## Mn5Co6Si [Immm]
MACE-MPA-0 (machine-learned potential) results
ΔE_f: -0.2 eV/atom

## IrPt4Al5 [P4/mmm]
r2SCAN results
ΔE_f: -1.0 eV/atom

## MoIrCo [P21/m]
r2SCAN+rVV10 results
ΔE_f: -0.1 eV/atom

## MgZnO2 [Pna21]
LDA results
ΔE_f: -2.2 eV/atom